Relaxed structures from a DFT study of these cases:
- the reaction Zn* + DME(g) → Zn(DME)* (DME = 1,2-dimethoxyethane) at a top Zn atom (originally bonded to 5 F) on ZnF2(110)
- the reaction Zn(DME)* + 2 F* → Zn vacancy + ZnF2(DME)(g) (DME = 1,2-dimethoxyethane) at a top Zn atom (originally bonded to 5 F) on ZnF2(110)
- the reaction Zn* + 2 F* → Zn vacancy + ZnF2(g) at a top Zn atom (originally bonded to 5 F) on ZnF2(110)
- the reaction Zn* + 2 F* + DME(g) → Zn vacancy + ZnF2(DME)(g) (DME = 1,2-dimethoxyethane) at a top Zn atom (originally bonded to 5 F) on ZnF2(110)
- the vacancy left by removing a top Zn atom (originally bonded to 5 F) and 2 F on ZnF2(110)
- the etch reaction ZnF2(s) + DME(g) → ZnF2(DME)(g) (DME = 1,2-dimethoxyethane) of bulk ZnF2 (P42/mnm)
- a top Zn atom (originally bonded to 5 F) carrying 1 DME (DME = 1,2-dimethoxyethane) on ZnF2(110)

They can include metastable forms and reference structures, such as a clean host or a free molecule. Learned potentials proposed many of the starting structures, and made any amorphous part.

A slab (C4F96H10O2Zn48), relaxed in r2SCAN+rVV10 with the first 40 atoms held:
160
Lattice="13.2354 0 0 6.6177 12.4841 0 0 0 30" pbc="T T F"
F 0.038 0 6
F 6.654 0 6
F 6.655 3.121 6
F 13.273 3.121 6
F 6.655 6.242 6
F 13.272 6.242 6
F 6.656 9.364 6
F 13.272 9.363 6
F 4.474 1.561 6.997
F 11.092 1.561 6.997
F 4.474 4.682 6.997
F 11.091 4.682 6.997
F 4.474 7.803 6.997
F 11.091 7.803 6.997
F 11.091 10.924 6.997
F 17.709 10.924 6.997
Zn 6.56 1.561 7.133
Zn 13.178 1.561 7.133
Zn 6.56 4.682 7.133
Zn 13.178 4.682 7.133
Zn 6.56 7.803 7.133
Zn 13.178 7.803 7.133
Zn 6.56 10.924 7.133
Zn 13.178 10.924 7.133
F 2.024 1.561 7.246
F 8.642 1.561 7.245
F 8.642 4.682 7.246
F 15.259 4.682 7.246
F 8.642 7.803 7.246
F 15.259 7.803 7.245
F 8.642 10.924 7.246
F 15.259 10.924 7.246
Zn 3.267 0 7.312
Zn 9.885 0 7.311
Zn 3.267 3.121 7.311
Zn 9.884 3.121 7.311
Zn 9.884 6.242 7.312
Zn 16.502 6.242 7.311
Zn 9.884 9.363 7.312
Zn 16.502 9.363 7.311
F 13.078 0 8.558
F 6.463 3.121 8.56
F 13.08 3.123 8.555
F 6.462 6.246 8.559
F 13.082 6.243 8.558
F 6.463 9.361 8.558
F 13.081 9.364 8.558
F 13.078 12.483 8.556
F 3.405 3.124 9.26
F 10.027 3.148 9.261
F 3.404 6.241 9.264
F 10.009 6.268 9.285
F 10.007 9.332 9.285
F 16.639 9.365 9.264
F 10.03 12.466 9.26
F 16.641 12.48 9.259
F 1.322 1.563 10.426
F 7.937 1.555 10.424
F 14.563 4.681 10.439
F 14.563 7.804 10.433
F 14.561 10.926 10.441
Zn 3.313 1.562 10.53
Zn 9.928 1.562 10.52
F 7.933 4.683 10.452
F 7.931 7.801 10.501
Zn 6.614 9.367 10.547
F 7.932 10.926 10.451
Zn 0.001 0.004 10.558
Zn 6.616 0.001 10.552
Zn 6.625 3.12 10.564
Zn 13.238 3.121 10.551
Zn 3.31 4.683 10.556
Zn 9.929 4.713 10.586
Zn 6.614 6.237 10.552
Zn 13.234 6.244 10.553
Zn 16.544 7.803 10.552
Zn 13.232 9.362 10.553
Zn 9.927 10.899 10.567
Zn 16.544 10.922 10.557
F 5.3 1.563 10.678
F 11.914 1.565 10.672
F 5.292 4.67 10.664
F 11.926 4.679 10.683
F 5.291 7.802 10.665
Zn 9.923 7.793 10.675
F 11.922 7.802 10.693
F 11.923 10.927 10.683
F 18.526 10.934 10.664
F 3.203 0.024 11.816
F 9.84 0.003 11.847
F 9.799 3.093 11.812
F 3.225 3.123 11.852
F 9.838 6.207 11.923
F 16.468 6.244 11.86
F 9.845 9.4 11.904
F 16.465 9.36 11.859
F 13.464 6.238 12.549
F 6.68 9.39 12.549
F 0.123 0.02 12.567
F 6.799 0.019 12.559
F 6.76 3.113 12.576
F 13.428 3.098 12.556
F 6.671 6.206 12.559
F 13.445 9.373 12.551
Zn 9.961 3.097 13.742
F 11.242 4.629 13.709
F 11.26 7.792 13.714
Zn 3.347 0.03 13.753
Zn 3.365 3.139 13.797
Zn 3.341 6.248 13.805
Zn 16.578 9.358 13.805
F 11.235 10.985 13.798
Zn 16.595 12.473 13.791
F 4.6 1.576 13.884
F 11.214 1.553 13.884
F 4.599 4.7 13.949
Zn 13.295 4.68 13.922
F 4.59 7.802 13.937
Zn 6.675 7.797 13.901
F 8.722 7.781 13.876
Zn 9.993 9.37 13.911
Zn 13.295 10.927 13.933
F 17.83 10.912 13.93
Zn 6.679 1.558 13.997
Zn 13.297 1.563 13.995
Zn 6.698 4.681 14.006
Zn 10.01 6.238 13.983
Zn 13.269 7.8 13.963
Zn 6.687 10.931 13.977
F 8.739 11.006 14.045
F 8.761 1.534 14.137
F 2.145 1.593 14.142
F 8.765 4.612 14.109
F 15.375 4.685 14.128
F 15.365 7.803 14.145
F 15.376 10.921 14.128
F 13.205 0.002 15.144
F 6.584 3.116 15.149
F 13.161 3.144 15.123
F 13.166 6.224 15.111
F 6.692 6.272 15.132
F 6.665 9.343 15.11
F 13.173 9.373 15.112
F 13.181 12.464 15.131
H 11.132 4.353 15.874
O 10.044 9.233 15.952
O 10.22 6.186 16.1
H 8.352 8.074 16.06
H 11.399 10.753 16.163
C 10.816 5.01 16.676
C 9.197 8.334 16.691
C 10.684 10.216 16.779
H 11.704 5.29 17.244
C 9.934 7.115 17.158
H 9.927 10.893 17.185
H 10.084 4.515 17.32
H 10.884 7.385 17.634
H 8.806 8.868 17.561
H 11.226 9.724 17.588
H 9.307 6.6 17.896

A slab (C4F96H10O2Zn48), relaxed in r2SCAN+rVV10 with the first 40 atoms held:
160
Lattice="13.2354 0 0 6.6177 12.4841 0 0 0 30" pbc="T T F"
F 0.038 0 6
F 6.654 0 6
F 6.655 3.121 6
F 13.273 3.121 6
F 6.655 6.242 6
F 13.272 6.242 6
F 6.656 9.364 6
F 13.272 9.363 6
F 4.474 1.561 6.997
F 11.092 1.561 6.997
F 4.474 4.682 6.997
F 11.091 4.682 6.997
F 4.474 7.803 6.997
F 11.091 7.803 6.997
F 11.091 10.924 6.997
F 17.709 10.924 6.997
Zn 6.56 1.561 7.133
Zn 13.178 1.561 7.133
Zn 6.56 4.682 7.133
Zn 13.178 4.682 7.133
Zn 6.56 7.803 7.133
Zn 13.178 7.803 7.133
Zn 6.56 10.924 7.133
Zn 13.178 10.924 7.133
F 2.024 1.561 7.246
F 8.642 1.561 7.245
F 8.642 4.682 7.246
F 15.259 4.682 7.246
F 8.642 7.803 7.246
F 15.259 7.803 7.245
F 8.642 10.924 7.246
F 15.259 10.924 7.246
Zn 3.267 0 7.312
Zn 9.885 0 7.311
Zn 3.267 3.121 7.311
Zn 9.884 3.121 7.311
Zn 9.884 6.242 7.312
Zn 16.502 6.242 7.311
Zn 9.884 9.363 7.312
Zn 16.502 9.363 7.311
F 6.47 0.003 8.556
F 13.089 0 8.559
F 6.473 3.122 8.56
F 13.089 3.123 8.558
F 6.474 6.24 8.56
F 13.089 6.242 8.557
F 6.473 9.36 8.557
F 13.09 9.363 8.558
F 3.383 0.003 9.261
F 9.993 0.03 9.261
F 3.376 3.119 9.266
F 9.983 3.148 9.286
F 3.376 6.245 9.266
F 9.988 6.211 9.287
F 9.995 9.341 9.261
F 16.621 9.356 9.26
F 1.314 1.556 10.468
F 7.918 1.563 10.505
F 7.924 4.679 10.531
F 14.549 4.678 10.472
Zn 13.22 6.245 10.55
F 7.924 7.8 10.491
F 14.552 7.806 10.463
F 7.927 10.93 10.467
Zn 9.916 10.924 10.529
F 14.547 10.925 10.459
Zn 16.538 10.923 10.516
Zn 13.217 0 10.567
Zn 3.295 1.562 10.559
F 5.277 1.553 10.637
Zn 9.913 1.595 10.59
Zn 6.596 3.123 10.555
Zn 13.216 3.117 10.556
Zn 3.295 4.681 10.553
F 5.275 4.686 10.626
Zn 6.603 6.242 10.558
F 5.281 7.809 10.645
Zn 9.919 7.776 10.575
Zn 16.535 7.8 10.562
Zn 6.608 9.364 10.558
Zn 13.224 9.365 10.561
F 11.902 10.92 10.637
F 18.524 10.92 10.637
Zn 13.219 12.482 10.553
F 11.911 1.558 10.654
Zn 9.918 4.675 10.678
F 11.917 4.683 10.677
F 11.913 7.808 10.656
F 9.852 9.389 11.821
F 16.498 12.452 11.81
F 3.231 0.001 11.855
F 3.244 3.124 11.865
F 9.905 3.092 11.928
F 16.476 6.237 11.865
F 9.881 6.275 11.915
F 16.464 9.367 11.85
F 6.572 3.119 12.559
F 13.379 3.09 12.563
F 6.612 6.258 12.563
F 13.384 6.261 12.551
F 6.682 9.385 12.565
F 13.355 9.38 12.571
F 6.709 12.482 12.582
F 13.264 12.452 12.56
Zn 16.583 12.458 13.742
Zn 3.31 0.016 13.804
F 8.684 1.501 13.811
Zn 3.327 3.127 13.812
F 8.67 4.674 13.844
F 11.209 4.657 13.804
Zn 3.326 6.238 13.813
Zn 9.97 9.391 13.759
Zn 16.562 9.352 13.797
Zn 6.637 1.562 13.935
Zn 13.258 4.68 13.902
Zn 9.951 6.246 13.931
F 11.212 7.868 13.879
F 17.818 10.896 13.945
F 11.179 1.5 13.983
F 4.56 1.564 13.985
Zn 13.243 1.561 14.012
Zn 9.919 3.114 13.995
F 4.566 4.682 14.017
Zn 6.656 4.68 13.974
F 4.567 7.796 13.966
Zn 6.65 7.804 13.955
Zn 13.258 7.814 13.983
F 8.712 7.872 13.963
Zn 6.656 10.919 14.006
Zn 13.273 10.933 14.002
F 11.194 10.959 13.963
F 2.101 1.577 14.109
F 15.34 4.681 14.085
F 15.347 7.797 14.105
F 8.735 10.933 14.088
F 15.361 10.919 14.094
F 6.666 0.028 15.142
F 6.68 3.106 15.134
F 13.162 3.155 15.131
F 6.669 6.247 15.138
F 13.187 6.227 15.107
F 6.63 9.343 15.148
F 13.226 9.372 15.149
F 6.621 12.479 15.16
H 8.851 1.153 15.932
H 11.602 4.871 16.044
O 9.982 6.116 15.984
O 9.734 3.008 16.12
H 8.666 7.663 16.228
C 9.07 1.875 16.71
C 10.782 5.156 16.695
C 9.173 6.931 16.847
H 8.122 2.193 17.147
C 10.018 3.953 17.164
H 8.416 6.327 17.348
H 9.72 1.434 17.469
H 9.067 4.234 17.631
H 11.211 5.657 17.568
H 9.82 7.425 17.576
H 10.632 3.442 17.915

A slab (C4F96H10O2Zn48), relaxed in r2SCAN+rVV10 with the first 40 atoms held:
160
Lattice="13.2354 0 0 6.6177 12.4841 0 0 0 30" pbc="T T F"
F 0.038 0 6
F 6.654 0 6
F 6.655 3.121 6
F 13.273 3.121 6
F 6.655 6.242 6
F 13.272 6.242 6
F 6.656 9.364 6
F 13.272 9.363 6
F 4.474 1.561 6.997
F 11.092 1.561 6.997
F 4.474 4.682 6.997
F 11.091 4.682 6.997
F 4.474 7.803 6.997
F 11.091 7.803 6.997
F 11.091 10.924 6.997
F 17.709 10.924 6.997
Zn 6.56 1.561 7.133
Zn 13.178 1.561 7.133
Zn 6.56 4.682 7.133
Zn 13.178 4.682 7.133
Zn 6.56 7.803 7.133
Zn 13.178 7.803 7.133
Zn 6.56 10.924 7.133
Zn 13.178 10.924 7.133
F 2.024 1.561 7.246
F 8.642 1.561 7.245
F 8.642 4.682 7.246
F 15.259 4.682 7.246
F 8.642 7.803 7.246
F 15.259 7.803 7.245
F 8.642 10.924 7.246
F 15.259 10.924 7.246
Zn 3.267 0 7.312
Zn 9.885 0 7.311
Zn 3.267 3.121 7.311
Zn 9.884 3.121 7.311
Zn 9.884 6.242 7.312
Zn 16.502 6.242 7.311
Zn 9.884 9.363 7.312
Zn 16.502 9.363 7.311
F 6.462 -0.001 8.558
F 13.082 0.001 8.559
F 6.466 3.122 8.56
F 13.083 3.121 8.557
F 6.465 6.243 8.559
F 13.081 6.242 8.558
F 6.466 9.36 8.558
F 13.082 9.364 8.558
F 3.407 0.001 9.259
F 10.021 -0.001 9.261
F 3.399 3.119 9.264
F 10.017 3.147 9.267
F 3.402 6.242 9.264
F 10.005 6.248 9.286
F 10.012 9.33 9.27
F 16.637 9.366 9.264
F 1.323 1.56 10.444
F 7.937 1.556 10.438
F 14.56 4.679 10.441
F 14.56 7.805 10.439
F 7.933 10.928 10.439
F 14.559 10.927 10.443
Zn 9.928 1.565 10.531
F 7.935 4.683 10.47
F 7.934 7.799 10.491
Zn 9.927 10.916 10.526
Zn -0.001 0.001 10.565
Zn 6.617 0.001 10.558
Zn 3.309 1.562 10.556
Zn 6.62 3.119 10.562
Zn 13.234 3.119 10.554
Zn 3.307 4.681 10.555
Zn 9.926 4.705 10.611
Zn 6.61 6.238 10.553
Zn 13.232 6.242 10.553
Zn 9.925 7.775 10.638
Zn 16.543 7.804 10.554
Zn 6.616 9.366 10.551
Zn 13.233 9.364 10.554
Zn 16.544 10.925 10.558
F 5.295 1.557 10.673
F 11.916 1.559 10.67
F 5.29 4.672 10.66
F 11.921 4.678 10.681
F 5.291 7.807 10.664
F 11.919 7.804 10.683
F 11.918 10.927 10.671
F 18.528 10.93 10.665
F 3.212 0 11.837
F 9.834 3.092 11.835
F 9.834 9.401 11.838
F 9.844 0.002 11.85
F 3.224 3.124 11.857
F 9.867 6.222 11.945
F 16.465 6.244 11.855
F 16.463 9.364 11.857
F 13.425 6.237 12.546
F 0.139 0.004 12.575
F 6.771 0.006 12.566
F 6.736 3.1 12.565
F 13.4 3.104 12.559
F 6.678 6.225 12.553
F 6.699 9.396 12.556
F 13.417 9.381 12.552
Zn 3.346 0.013 13.782
Zn 3.361 3.129 13.807
Zn 9.964 3.102 13.779
Zn 3.343 6.245 13.804
F 11.245 7.847 13.763
Zn 9.977 9.376 13.79
Zn 16.577 9.361 13.806
Zn 16.594 12.476 13.798
F 11.216 1.548 13.9
F 4.593 1.563 13.892
F 11.228 4.631 13.852
F 4.594 4.694 13.927
Zn 13.293 4.677 13.942
F 4.59 7.806 13.926
Zn 6.668 7.808 13.919
F 8.719 7.838 13.91
F 17.832 10.912 13.932
F 11.22 10.951 13.875
Zn 6.675 1.557 14
Zn 13.294 1.562 14.001
F 8.732 4.615 14.039
Zn 6.684 4.676 13.983
Zn 9.989 6.244 14.003
Zn 13.277 7.809 13.959
Zn 6.68 10.923 14.004
Zn 13.294 10.93 13.968
F 8.758 1.539 14.127
F 2.142 1.574 14.126
F 15.376 4.68 14.116
F 15.37 7.802 14.118
F 15.377 10.925 14.119
F 8.757 10.95 14.105
F 13.217 0 15.146
F 6.57 3.12 15.138
F 13.201 3.137 15.131
F 13.2 6.24 15.097
F 6.651 6.261 15.114
F 6.664 9.339 15.133
F 13.212 9.368 15.119
F 13.2 12.474 15.141
H 10.086 9.038 15.833
O 10.014 6.379 16.045
H 11.43 4.91 16.253
H 8.223 7.348 16.271
C 9.187 7.314 16.773
H 11.814 10.344 16.786
C 10.893 5.605 16.89
C 9.786 8.693 16.854
H 9.012 9.398 17.195
H 11.6 6.266 17.386
H 10.286 5.062 17.618
O 10.909 8.701 17.679
H 9.044 6.919 17.781
C 11.487 9.996 17.772
H 10.772 10.708 18.2
H 12.356 9.914 18.42

A slab (C4F96H10O2Zn48), relaxed in r2SCAN+rVV10 with the first 40 atoms held:
160
Lattice="13.2354 0 0 6.6177 12.4841 0 0 0 30" pbc="T T F"
F 0.038 0 6
F 6.654 0 6
F 6.655 3.121 6
F 13.273 3.121 6
F 6.655 6.242 6
F 13.272 6.242 6
F 6.656 9.364 6
F 13.272 9.363 6
F 4.474 1.561 6.997
F 11.092 1.561 6.997
F 4.474 4.682 6.997
F 11.091 4.682 6.997
F 4.474 7.803 6.997
F 11.091 7.803 6.997
F 11.091 10.924 6.997
F 17.709 10.924 6.997
Zn 6.56 1.561 7.133
Zn 13.178 1.561 7.133
Zn 6.56 4.682 7.133
Zn 13.178 4.682 7.133
Zn 6.56 7.803 7.133
Zn 13.178 7.803 7.133
Zn 6.56 10.924 7.133
Zn 13.178 10.924 7.133
F 2.024 1.561 7.246
F 8.642 1.561 7.245
F 8.642 4.682 7.246
F 15.259 4.682 7.246
F 8.642 7.803 7.246
F 15.259 7.803 7.245
F 8.642 10.924 7.246
F 15.259 10.924 7.246
Zn 3.267 0 7.312
Zn 9.885 0 7.311
Zn 3.267 3.121 7.311
Zn 9.884 3.121 7.311
Zn 9.884 6.242 7.312
Zn 16.502 6.242 7.311
Zn 9.884 9.363 7.312
Zn 16.502 9.363 7.311
F 6.462 0 8.558
F 13.081 0.001 8.56
F 6.466 3.122 8.561
F 13.083 3.122 8.558
F 6.464 6.244 8.559
F 13.081 6.243 8.558
F 6.465 9.361 8.558
F 13.082 9.364 8.558
F 3.407 0.002 9.259
F 10.021 -0.001 9.261
F 3.399 3.119 9.264
F 10.018 3.147 9.266
F 3.402 6.242 9.264
F 10.006 6.248 9.286
F 10.012 9.331 9.27
F 16.636 9.366 9.264
F 1.323 1.561 10.444
F 7.937 1.556 10.438
F 14.56 4.679 10.443
F 14.56 7.805 10.44
F 7.933 10.928 10.439
F 14.559 10.927 10.442
Zn 9.928 1.565 10.531
F 7.935 4.684 10.472
F 7.934 7.799 10.49
Zn 9.927 10.917 10.526
Zn 0 0.002 10.565
Zn 6.617 0.001 10.558
Zn 3.31 1.563 10.556
Zn 6.62 3.119 10.562
Zn 13.234 3.12 10.555
Zn 3.307 4.681 10.555
Zn 9.926 4.706 10.61
Zn 6.609 6.239 10.553
Zn 13.231 6.243 10.553
Zn 9.924 7.776 10.637
Zn 16.543 7.804 10.554
Zn 6.616 9.367 10.551
Zn 13.232 9.364 10.554
Zn 16.544 10.925 10.557
F 5.295 1.558 10.673
F 11.916 1.56 10.671
F 5.29 4.672 10.661
F 11.921 4.678 10.683
F 5.291 7.808 10.663
F 11.919 7.804 10.684
F 11.918 10.928 10.671
F 18.528 10.931 10.665
F 3.213 0 11.838
F 9.843 0.002 11.849
F 9.834 3.093 11.834
F 9.834 9.402 11.838
F 3.224 3.124 11.858
F 9.866 6.224 11.944
F 16.466 6.244 11.855
F 16.462 9.364 11.857
F 13.425 6.237 12.547
F 0.141 0.004 12.574
F 6.771 0.006 12.567
F 6.736 3.1 12.567
F 13.402 3.104 12.561
F 6.679 6.227 12.553
F 6.7 9.396 12.555
F 13.418 9.382 12.552
Zn 3.347 0.013 13.784
Zn 3.361 3.129 13.807
Zn 9.963 3.102 13.777
F 11.228 4.63 13.847
Zn 3.344 6.245 13.804
F 11.245 7.848 13.764
Zn 9.98 9.378 13.79
Zn 16.576 9.361 13.806
Zn 16.596 12.476 13.797
F 11.216 1.549 13.897
F 4.594 1.563 13.894
F 4.594 4.693 13.929
Zn 13.292 4.678 13.942
F 4.589 7.806 13.926
Zn 6.669 7.807 13.918
F 8.721 7.84 13.913
F 17.832 10.911 13.929
F 11.221 10.951 13.877
Zn 6.676 1.558 14.001
Zn 13.294 1.563 14.002
F 8.732 4.614 14.037
Zn 6.684 4.675 13.984
Zn 9.989 6.243 14
Zn 13.278 7.808 13.959
Zn 6.681 10.923 14.001
Zn 13.296 10.93 13.968
F 8.759 1.538 14.128
F 2.143 1.574 14.129
F 15.375 4.681 14.117
F 15.369 7.801 14.119
F 8.759 10.95 14.107
F 15.378 10.925 14.121
F 13.213 -0.001 15.145
F 6.574 3.12 15.141
F 13.198 3.138 15.133
F 13.195 6.24 15.099
F 6.652 6.262 15.114
F 6.664 9.339 15.132
F 13.213 9.367 15.119
F 13.201 12.474 15.141
H 10.102 9.034 15.851
O 10.012 6.372 16.041
H 11.419 4.892 16.242
H 8.23 7.357 16.265
C 9.19 7.307 16.772
H 11.841 10.313 16.821
C 10.872 5.575 16.885
C 9.807 8.677 16.869
H 9.046 9.388 17.228
H 11.573 6.223 17.407
H 10.251 5.019 17.591
O 10.936 8.653 17.683
H 9.036 6.905 17.776
C 11.535 9.936 17.802
H 10.842 10.643 18.274
H 12.419 9.82 18.424
